formula; symmetry; functional; cell volume per atom [Å³/atom]
Ti2BaNaO6; P4/mmm; BEEF-vdW; 13